DFT results

crystal & space group & functional & formation energy per atom [eV/atom] \\
\hline
HgGa2PbCl4 & C2/m & r2SCAN & -0.9 \\
BaS2 & #71 & MACE-MPA-0 (machine-learned potential) & -1.4 \\